First-principles data

BaZrTeO6(0001) surface (P312) by r²SCAN (remark: may be polar) => surface energy σ 1.8 J/m2
Al3IrTe6 (P-31c), (20-21) surface by r2SCAN+rVV10 => surface energy σ 0.4 J/m2
Rb5Gd2Sc3O10(310) surface (Cmcm) by r2SCAN+rVV10 => surface energy σ 0.9 J/m2
AuReN2(201) surface (P42/mmc) by r²SCAN => surface energy σ 0.5 J/m2
Li4Cu2SbAsS8(110) surface (Cm) by r²SCAN => surface energy σ 0.3 J/m2
Ba9Pd6N2(10-11) surface (R-3) by r²SCAN => surface energy σ 0.5 J/m2
Cd4Ta2O9(01-12) surface (P-3c1) by r²SCAN => surface energy σ 0.8 J/m2
BaZr2N3(01-12) surface (P-3m1) by r²SCAN => surface energy σ 1.0 J/m2